DFT results

Sr2FeO4 [I4/mmm, tetragonal] / r2SCAN+U (remark: metallic, and in good metals electrons carry most of the heat) / PBEsol Wiedemann-Franz electronic thermal conductivity κel at 300 K 12 W/mK / B/G 1.78 / longitudinal acoustic velocity 6.45 km s⁻¹ / transverse sound velocity 3.65 km s⁻¹ / average speed of sound 4.06 km s⁻¹ / T_Debye 512 K / minimal lattice thermal conductivity (k_min) 1.4 W/mK
Mn7Pd9 [I4/mmm, tetragonal] / r²SCAN (remark: metallic, and in good metals electrons carry most of the heat) / PBEsol Wiedemann-Franz electronic thermal conductivity κel at 300 K 56 W/mK / B/G 2.17 / longitudinal acoustic velocity 5.00 km s⁻¹ / transverse sound velocity 2.67 km s⁻¹ / average speed of sound 2.98 km s⁻¹ / T_Debye 362 K / minimal lattice thermal conductivity (k_min) 0.96 W/mK